DFT results

When tetragonal (P42/nmc) HfO2 with Mg on 6.25% of the cation sites and Mo on 6.25% of the cation sites (stress-free, one quasi-random Hf28Mg2Mo2O64 cell) is calculated with HSE06 on r2SCAN+rVV10 geometries (remark: the same calculation in r2SCAN+rVV10 missed its lab check; the tetragonal cell is distorted, and is tetragonal only on average), the energy relative to the polar Pca21 phase is 15.3 meV per formula unit.

When monoclinic HfO₂ (P21/c) with Ca on 3.12% of its metal sites, 1.56% of its O sites vacant as charge compensation and an extra 3.12% vacant without it (zero stress, one Hf₃₁CaO₆₁ special quasirandom structure (SQS)) is calculated with LDA (remark: not checked against measurements; a structure wasn't relaxed in its final electronic state; sensitive to the k-mesh or electronic state), the energy relative to the polar Pca21 phase is -35.8 meV per formula unit.

We ran LDA on Na-doped tetragonal (P42/nmc) ZrO₂ with Na on 6.25% of cation sites and compensating vacancies on 4.69% of O sites (zero stress, one Zr₃₀Na₂O₆₁ special quasirandom structure (SQS)) (remark: the same calculation in r2SCAN+rVV10 missed its lab check) and found that its energy relative to the polar Pca21 phase is -72.6 meV per formula unit.

When antipolar orthorhombic (Pbca) HfO2 with Y on 12.5% of the cation sites and W on 6.25% of the cation sites (stress-free, one quasi-random Hf26Y4W2O64 cell) is calculated with HSE06 on r2SCAN+rVV10 geometries (remark: not checked against measurements), the energy relative to the polar Pca21 phase is -2.1 meV per formula unit.

When t-phase (P42/nmc) Hf₀.₅Zr₀.₅O₂ with Sr dopants on 3.12% of cation sites and both compensating (1.56%) and uncompensated (1.56%) vacancies on the O sublattice (zero stress, one Zr₁₆Hf₁₅SrO₆₂ special quasirandom structure (SQS)) is calculated with r2SCAN+rVV10 (remark: this method missed its lab check; the tetragonal cell is distorted, and is tetragonal only on average), the energy relative to the polar Pca21 phase is 21.6 meV per formula unit.

We ran HSE06 on r2SCAN+rVV10 geometries on Pbcn HfO₂ doped with La at a cation-site fraction of 6.25%, with O-site vacancy fractions of 1.56% compensating and 1.56% uncompensated (zero stress, one Hf₃₀La₂O₆₂ special quasirandom structure (SQS)) (remark: not checked against measurements) and found that its energy relative to the polar Pca21 phase is 17.7 meV per formula unit.

We ran r2SCAN+rVV10 on the P21/c monoclinic phase of ZrO₂ with Si dopants on 3.12% of cation sites and Sn co-dopants on 3.12% (zero stress, one Zr₃₀SiSnO₆₄ special quasirandom structure (SQS)) (remark: not checked against measurements) and found that its energy relative to the polar Pca21 phase is -30.3 meV per formula unit.

We ran LDA on Mg-doped tetragonal (P42/nmc) Hf₀.₂₅Zr₀.₇₅O₂ with Mg on 6.25% of cation sites and compensating vacancies on 3.12% of O sites (zero stress, one Zr₂₃Hf₇Mg₂O₆₂ special quasirandom structure (SQS)) (remark: the same calculation in r2SCAN+rVV10 missed its lab check) and found that its energy relative to the polar Pca21 phase is -20.2 meV per formula unit.